Computed values

Y3SeBr4Cl3 in P3m1
functional: r2SCAN+rVV10
volume: 32 Å³ per atom